First-principles data

compound  symmetry  theory  remark  result
BaPbS2O6  P2_1/m, monoclinic  MS2  doubtful: it includes the strain energy of another functional's geometry  ΔHf -1.72 eV atom⁻¹
RhCoAl2  P4/mmm, tetragonal  WC  -  density of states within about 0.2 eV of the Fermi energy 0.354 states/eV per atom; average vF 3.569 10⁵ m/s; near-EF spin polarization 24.67 %; largest local spin magnetic moment μ_spin 0.281 μB